SrIr2Zn3 [Cmcm] was studied in r2SCAN, where its unscreened Drude ħω_p equals 3.35 eV, its lowest bare plasma energy over all polarisations equals 2.27 eV, its lowest bulk plasmon energy equals 12.72 eV, its −ε_1/ε_2 at 633 nm equals 0.05, its solar energy absorption of an opaque layer equals 43 % and its visible transmittance T_vis at a film thickness of 10 nm equals 34 %.

Rh4ZnGa3 [R-3m] was studied in r2SCAN (remark: metallic, and in good metals electrons carry most of the heat), where its ratio of bulk to shear moduli (K/G) equals 2.23, its longitudinal speed of sound equals 5.64 km/s, its transverse speed of sound equals 2.99 km/s, its mean sound velocity v_m equals 3.34 km/s, its Debye temperature equals 418 K and its minimal lattice thermal conductivity (k_min) equals 1.1 W/m-K.

Gd3In5 [Cmcm] was studied in r2SCAN, where its ΔE_f equals -0.6 eV per atom.

Rb3P11 [Pbcn] was studied in r²SCAN+rVV10 shifted to the HSE06 gap, where its refractive index at 589 nm for light polarized along a equals 2.41, its index of refraction for b-polarized light (589 nm) equals 2.57 and its index of refraction along c at a wavelength of 589 nm equals 2.60.

SrMgO2 [Pnma] was studied in r2SCAN, where its principal EFG component V_zz at the Sr site equals 1.54 ×10²¹ V/m², its η_Q(Sr) equals 0.46, its modulus of the strontium nuclear quadrupole coupling e²Qq/h equals 11.4 MHz, its highest ν_NQR(Sr) equals 1.86 MHz, its principal EFG component V_zz at the Mg site equals 1.43 ×10²¹ V/m² and its η_Q(Mg) equals 0.34.

Within r2SCAN, PtAlTaO6 [P42nm] is found to have a m_h (∥ ab) of 2.0 mₑ and an effective hole mass along the crystallographic c axis of 22 mₑ.

Within r2SCAN, LaRh2Al10 [Cmcm] is found to have a bulk modulus K of 117 GPa.

Within r²SCAN+rVV10, C12H12CoN10O10S2 [P-1] is found to have a second-order elastic constant C11 of 17.8 GPa, a second-order elastic constant C12 of 18.4 GPa, a second-order elastic constant C13 of 12.8 GPa, a second-order elastic constant C22 of 42.3 GPa, a second-order elastic constant C23 of 13.9 GPa and a second-order elastic constant C33 of 30.2 GPa.

Within r2SCAN, Y6Pd2Au [Immm] is found to have an average Bader charge of Y of 1.18 e, an average Bader charge of Pd of -2.15 e and an average Bader charge of Au of -2.78 e.

Within r²SCAN+rVV10, NaInSnBr4 [P21/m] is found to have a theoretical smallest direct gap including spin–orbit coupling (SOC) of 2.70 eV.

Ti5NbN6 [C2/m] was studied in r2SCAN, where its ΔE_f equals -1.8 eV per atom.

NaBa4Pu3O12 [C2/m] was studied in r²SCAN+U, where its ΔE_f equals -3.1 eV per atom.